DFT results

HSE run on Si, As-Se pair (AsSi–SeSi), M_tot = 0 μ_B at q = +1, M_tot = 1 μ_B at q = 0 (remark: such barriers missed their lab check, and real ones can be far lower) finished: Marcus barrier for electron capture in charge state +1 = 0.08 eV
DD-r²SCAN run on 4H-SiC, Si-site Nb (NbSi), quasi-cubic Si site, spin moment 0 μB in charge state +1 and 1 μB in charge state 0 (remark: such barriers missed their lab check, and real ones can be far lower) finished: Marcus barrier for electron capture in charge state +1 = 0.59 eV, hole capture barrier Eb (classical, CCD, initial charge state q = 0) = 2.39 eV, hole capture barrier from Marcus theory (initial charge state 0) = 2.38 eV
HISS run on monoclinic HfO₂ in P2₁/c, Au in an interstitial position (Auᵢ), M_tot = 0 μ_B at q = +1, M_tot = 1 μ_B at q = 0 (remark: one charge is never the lowest (negative U); such barriers missed their lab check, and real ones can be far lower) finished: Marcus barrier for electron capture in charge state +1 = 0.04 eV
DD-r²SCAN run on beta-Ga₂O₃ in C2/m, O-site N (NO), at the O site with 3 Ga neighbors (average distance 1.87 Å), spin moment 0 μB in the +1 charge state and 1 μB in the 0 charge state (remark: a lower electronic state was found; the host also self-traps holes; from an extrapolated curve; such barriers missed their lab check, and real ones can be far lower) finished: hole capture barrier from Marcus theory (initial charge state 0) = 0.14 eV